| Compound | Symmetry | Functional | Optimally tuned α$_{SR}$ [%] | Position variance ⟨r²⟩ − ⟨r⟩² of the tuning Wannier function [Å²] |
|---|---|---|---|---|
| Cs2Tl3Zn2F9 | I4/mmm | an optimally tuned hybrid (PBE-based) | 58.8 | 1.23 |
| NaLi$_2$GaP$_2$ | P$\bar{4}$m2 | an optimally tuned hybrid (PBE-based) | 24.8 | 2.76 |
| ScHfTi$_2$N$_5$ | Cm | an optimally tuned hybrid (PBE-based) | 13.2 | 1.92 |
| LaLuSeS$_2$ | Cmc2$_1$ | an optimally tuned hybrid (PBE-based) | 32.2 | 2.84 |
| Rb$_2$CuTaS$_4$ | Fddd | an optimally tuned hybrid (PBE-based) | 29.0 | 2.26 |
| caesium tetrafluoroborate | I4$_1$/amd | an optimally tuned hybrid (PBE-based) | 48.6 | 1.68 |
| defect chalcopyrite mercury gallium selenide | - | an optimally tuned hybrid (PBE-based) | 28.3 | 2.71 |
| spinel MgSc2Se4 | Fd-3m | an optimally tuned hybrid (PBE-based) | 36.8 | 2.43 |